First-principles data

Sr2CuF6 [Cmce, no. 64], (100)-oriented surface, top layer half a layer of Cu, then 2 F by DFT-r2SCAN -> specific surface energy 0.49 J m⁻²